Calculated properties

r²SCAN on HSE06 geometries run on zinc-blende Si0.5Ge0.5 (space group F-43m), vacant Ge site, an ordered alloy, charge -1, spin 1/2, about Cs symmetry, nucleus: Ge with 4 Si at 2.40 to 2.47 Å, 5.62 Å from the atom with the most spin (remark: a lower, rearranged state exists; the state is in doubt; the ground state is unsure; the isotropic part lacks core polarization) finished: isotropic hyperfine coupling A_iso of the ⁷³Ge nucleus = -24.8 MHz, b(⁷³Ge) (hyperfine tensor with A∥ = a + 2b) = -2.82 MHz
DD-PBE0 on HSE06 geometries run on Ge (germanium), lattice vacancy, at the measured lattice, charge -1, spin 1/2, about Cs symmetry, nucleus: Ge with 3 Ge at 2.49 Å, with the most spin (remark: probably depends on the cell's size; sensitive to the k-mesh; rough, as it's sensitive to the k-mesh; the isotropic part lacks core polarization) finished: isotropic hyperfine coupling A_iso of the ⁷³Ge nucleus = -134 MHz, b(⁷³Ge) (hyperfine tensor with A∥ = a + 2b) = -9.76 MHz
DD-PBE0 on HSE06 geometries run on β-silicon nitride (space group P6_3/m), Ge–vacancy defect pair (Ge_Si–Va_N), charge -2, spin 1/2, on the N site with 3 Si at a mean 1.74 Å, about Cs symmetry, nucleus: Ge with 3 N at 2.01 to 2.15 Å and 2 Si at 2.43 Å, part of the defect and with the most spin (remark: the isotropic part lacks core polarization) finished: isotropic hyperfine coupling A_iso of the ⁷³Ge nucleus = -528 MHz, b(⁷³Ge) (hyperfine tensor with A∥ = a + 2b) = -10.4 MHz
PBEsol on HSE06 geometries run on diamond cubic Si (space group Fd-3m), Ge on Si's site next to interstitial Si, charge +1, spin 1/2, about Cs symmetry, nucleus: Ge with 4 Si at 2.39 to 2.43 Å, part of the defect, 3.09 Å from the atom with the most spin (remark: this charge is never the stable one; the isotropic part lacks core polarization) finished: isotropic hyperfine coupling A_iso of the ⁷³Ge nucleus = -7.20 MHz, b(⁷³Ge) (hyperfine tensor with A∥ = a + 2b) = -0.59 MHz
PBEsol on HSE06 geometries run on α-quartz germania (space group P3_121), O-site N, charge 0, spin 1/2, about C1 symmetry, nucleus: Ge with 3 O at 1.74 to 1.75 Å and 1 N at 1.82 Å, 1.82 Å from the atom with the most spin, mean of 2 alike (remark: the isotropic part lacks core polarization) finished: isotropic hyperfine coupling A_iso of the ⁷³Ge nucleus = 22.0 MHz, b(⁷³Ge) (hyperfine tensor with A∥ = a + 2b) = -0.50 MHz
PBEsol on HSE06 geometries run on quartz (silica) (space group P3_221), Ge–O defect pair (Ge_Si–O_i), charge -1, spin 1/2, about C1 symmetry, nucleus: Ge with 5 O at 1.76 to 1.91 Å, part of the defect, 1.91 Å from the atom with the most spin (remark: the isotropic part lacks core polarization) finished: isotropic hyperfine coupling A_iso of the ⁷³Ge nucleus = 24.3 MHz, b(⁷³Ge) (hyperfine tensor with A∥ = a + 2b) = 0.61 MHz
HSE06 hybrid DFT run on sapphire (aluminum oxide), Ge–H defect pair (Ge_Al–H_i), charge +1, spin 1/2, about C1 symmetry, nucleus: Ge with 5 O at 1.82 to 2.14 Å, part of the defect and with the most spin (remark: this charge is never the stable one; the isotropic part lacks core polarization) finished: isotropic hyperfine coupling A_iso of the ⁷³Ge nucleus = -1413 MHz, b(⁷³Ge) (hyperfine tensor with A∥ = a + 2b) = -7.65 MHz